Calculated properties

- low-density amorphous structure of InGaZnO4 at 5.24 grams per cubic centimetre, H atom (of a hydroxyl; nearest O at 0.976 and 2.00 Å; its O has Zn at 2.08 Å (which has 4 O), In at 2.21 Å (6 O), In at 2.47 Å (6 O)) at an O vacancy holding two H (charge +2; as one H on metal and a hydroxyl; the missing O was bonded to 1 In, 1 Ga and 1 Zn; nearest metals Ga at 1.6 Å, Zn at 2.0 Å, Zn at 3.0 Å, In at 3.0 Å and In at 3.6 Å): HSE06 on r²SCAN geometries (remark: such values missed their lab check, which had only other elements; a learned potential made the glass) ²H quadrupole coupling C_Q (eQV_zz/h) 0.269 MHz, asymmetry ηQ of the quadrupole coupling tensor 0.05
- FeB-type TiB: r²SCAN + Boltzmann transport (remark: this method missed its lab check) electron-phonon resistivity at 673 K along [100] 69.2 micro-ohm cm, electrical resistivity due to phonon scattering at 673 K, current along b 26.6 micro-ohm cm, electron-phonon resistivity at 673 K along [001] 59.8 micro-ohm cm, directionally averaged electron-phonon resistivity at 673 K 43.6 micro-ohm cm
- amorphous SiO2 of low density, one Cl2 molecule, at one cell's lowest site, centred 3.26 Å from the nearest atom of the undisturbed glass, closest contact Cl to O 2.95 Å: PBE0-D3(BJ) on r²SCAN+rVV10 geometries (remark: not checked against measurements; the glass is a bond-switching model) E(host + dissolved gas) − E(host) − E(free gas) -0.50 eV
- diamond cubic Si, substitutional nitrogen dopant adjacent to a substitutional tin dopant, charge -1, Cs but nearly C3v symmetry, local vibrational mode: the 2nd highest of 2: r²SCAN harmonic frequency 656 cm^-1, harmonic mode frequency ω (64-site supercell, Brillouin zone sampled at one point) 627 cm^-1, harmonic vibrational frequency with the defect's ¹⁴N replaced by ¹⁵N 639 cm^-1, harmonic LVM frequency ω with one ³⁰Si instead of ²⁸Si at a distance of 1.84 Å from the defect N atom 654 cm^-1
- gas-phase reaction TaH5 + NH3 → TaH4(NH2) + H2: transition-state theory on CCSD(T)//ωB97M-V (remark: not checked against measurements; the reactants first form a complex; the barrier from the reactants' complex may be much higher) log10 of the pseudo-first-order rate coefficient (s⁻¹) at 200 °C under 100 Pa of the co-reactant 6.6, log10 of the pseudo-first-order rate coefficient (s⁻¹) at 300 °C under 100 Pa of the co-reactant 5.9, log10 of the pseudo-first-order rate coefficient (s⁻¹) at 400 °C under 100 Pa of the co-reactant 5.5
- aqueous conversion of [Zr(OH)4(H2O)2] and C2H5NO2 into [Zr(C2H4NO2)(OH)3(H2O)] with elimination of 2 H2O, ligand, in any protonation state: glycinate: DLPNO-CCSD(T)/CBS//B3LYP-D4 plus ωB97M-V/SMD solvation with no outer waters (remark: not checked against measurements, and ωB97M-V/SMD's mean absolute error on binding constants is 8.1 log units) base-10 logarithm of the equilibrium constant at 25 °C 7.4
- splitting of CH3OH* into CH3* and OH* on the (110) face of molybdenum with preadsorbed fluorine at 10.7 × 10¹⁴ cm⁻², 1.12 nm² cell: harmonic transition-state theory on optB88-vdW//rev-vdW-DF2 (remark: the same calculation in rev-vdW-DF2 missed its lab check on clean surfaces' barriers; the layer has a lower arrangement that the search missed; counts from the reactant's rearranged layer; the top may be too high, as its layer is in a higher form than the reactant's) log10 of the reverse rate constant in s⁻¹ at 300 °C, per site at unit coverages -7.1
- TiNCl3* → TiNCl2* + Cl* on N/Ti-terminated TiN(100): harmonic transition-state theory on rev-vdW-DF2 (remark: this method missed its lab check on barriers) log10 of the forward rate coefficient in s⁻¹ at 200 °C 5.9, log10 of the forward rate coefficient in s⁻¹ at 300 °C 7.1, log10 of the forward rate coefficient in s⁻¹ at 400 °C 8.0, log10 of the reverse rate constant in s⁻¹ at 300 °C, per site at unit coverages 9.0
- monoclinic HfO2, fluorine in an interstitial position adjacent to hydrogen in an interstitial position, net spin 1 μB at charge -1 and 0 μB at charge -2, in a metastable form at charge -2: HISS + one-dimensional multiphonon theory with HSE06 coupling (remark: one charge is never the lowest (negative U); a lower electronic state was found; the pair isn't bound at some charges; one charge would lose its carrier to a band; such values missed their lab check badly, and real capture can be far faster) electron-capture cross section of the -1 charge state at 300 K, direct multiphonon process 1.7e-19 cm²
- H/Ru(0001) (1 ML, fcc hollow), C atom (in C6H18N3Sn; bonded to 3 H and N; one of 6 alike) of reacted Sn(NMe2)4 (split into C6H18N3Sn (on Ru) and C2H7N (with H from the slab, with no bond to the surface)), coverage 0.99 per nm²: r²SCAN ΔSCF on r²SCAN+rVV10 geometries (remark: not checked against measurements; other products may be lower; the hole is probably overscreened in this small cell; a charge-transfer final state, so the main line may lie higher) ΔBE(C 1s) relative to C bound to 3 H and N in TDMASn vapor after adding the pre-adsorption work function φ -0.59 eV, final-state (screening) part of the C 1s shift (relative to C bonded to 3 H and N in gaseous Sn(NMe2)4, after adding the adsorbate-free surface's work function) -1.36 eV
- Co substituting for Cu at the (211) twin boundary in θ-CuAl2, 2.71 solute atoms per nm²: r²SCAN (remark: may include another fault beside the boundary) minimum Co-Al internuclear distance 2.38 Å, minimum Co-Cu internuclear distance 2.45 Å, additional expansion perpendicular to the boundary plane vs. the clean boundary -0.08 Å
- wurtzite AlN with 8.33% Lu on the cation sublattice, (0001) film at +3% biaxial strain, one quasi-random Al44Lu4N48 cell: r²SCAN (remark: the same calculation in r2SCAN+rVV10 missed its lab check) high-frequency relative permittivity ε∞ perpendicular to c 4.48, optical dielectric constant along the c-axis 4.63